Computed values

a-InGaZnO$_4$ model prepared by cooling at 270 K/ps, In atom (bonded to 5 O and 1 H; to 5 O without the defect; 1.77 Å from the defect) at interstitial H (charge -1; as H on metal; nearest metals Zn at 1.6 Å, In at 1.8 Å, Ga at 2.5 Å, Zn at 3.0 Å and In at 3.2 Å)
functional: r2SCAN meta-GGA
remark: such values missed their lab check, which had only other elements; a learned potential made the glass; usually not the lowest form at this charge
indium-115 quadrupolar coupling C_Q: -249 MHz
electric-field-gradient (EFG) asymmetry η: 0.64